Simulation summary

Within PBE0-D3(BJ)//ωB97X-D3(BJ), the gas-phase dissociative ionization e⁻ + AlFBr → AlBr + F⁺ + 2 e⁻ (remark: not checked against measurements) is found to have a thermodynamic energy threshold E_thr at 0 K of 22.05 eV.

the reaction SnCl2Br2(g) + e⁻ → SnClBr2⁺(g) + Cl⁻(g) + e⁻ was studied in r²SCAN-D4//ωB97X-D3(BJ) (remark: not checked against measurements), where its thermodynamic energy threshold E_thr at 0 K equals 8.31 eV.

the gas-phase dissociative ionization e⁻ + GaMe(NHtBu) → Ga(NHtBu) + CH3⁺ + 2 e⁻ was studied in B2GP-PLYP-D3(BJ)//ωB97X-D3(BJ) (remark: not checked against measurements), where its thermodynamic energy threshold E_thr at 0 K equals 10.85 eV.

the gas-phase DI process e⁻ + Mo(PF3)5 → 2e⁻ + Mo(PF3)4⁺ + PF3 was studied in B2GP-PLYP-D3(BJ)//ωB97X-D3(BJ) (remark: not checked against measurements), where its thermodynamic energy threshold E_thr at 0 K equals 10.28 eV.

the gas-phase dissociative electron attachment e⁻ + CuCp(NCMe) → CuCp⁻ + MeCN (NCMe: acetonitrile) was studied in r²SCAN-D4//ωB97X-D3(BJ) (remark: not checked against measurements; a structure keeps a stray imaginary mode), where its thermodynamic energy threshold E_thr at 0 K equals 0.85 eV.

Within B2GP-PLYP-D3(BJ)//ωB97X-D3(BJ), the gas-phase dissociative electron attachment e⁻ + InMe2Br → InMeBr + CH3⁻ (remark: not checked against measurements) is found to have a thermodynamic energy threshold E_thr at 0 K of 2.61 eV.

the electron-attachment-induced cleavage of vapor-phase CClBr2I into neutral CClBr2 and the atomic iodine anion was studied in ωB97M-V//ωB97X-D3(BJ) (remark: not checked against measurements), where its thermodynamic energy threshold E_thr at 0 K equals -1.34 eV.

Within r²SCAN-D4//ωB97X-D3(BJ), the gas-phase dissociative ionization e⁻ + Zn(OMe) → Zn⁺ + OCH3 + 2 e⁻ (remark: not checked against measurements) is found to have a thermodynamic energy threshold E_thr at 0 K of 10.64 eV.

Within ωB97M-V//ωB97X-D3(BJ), the gas-phase ion-pair formation e⁻ + Ru(allyl)Br(CO) → Ru(allyl)Br⁻ + CO⁺ + e⁻ (remark: not checked against measurements) is found to have a thermodynamic energy threshold E_thr at 0 K of 14.19 eV.

Within B2GP-PLYP-D3(BJ)//ωB97X-D3(BJ), the gas-phase dissociative ionization e⁻ + AlMe(AsH3) → Al(AsH3)⁺ + CH3 + 2 e⁻ (remark: not checked against measurements) is found to have a thermodynamic energy threshold E_thr at 0 K of 8.18 eV.

gas-phase negative ion formation via e⁻ + CoH2F → CoH2⁻ + F was studied in r²SCAN-D4//ωB97X-D3(BJ) (remark: not checked against measurements; a ground state's spin is unsure; a species has a lower, rearranged form), where its thermodynamic energy threshold E_thr at 0 K equals 2.11 eV.

the gas-phase dissociative ionization e⁻ + GeMe3(tBu) → GeMe2(tBu) + CH3⁺ + 2 e⁻ was studied in B2GP-PLYP-D3(BJ)//ωB97X-D3(BJ) (remark: not checked against measurements), where its thermodynamic energy threshold E_thr at 0 K equals 13.16 eV.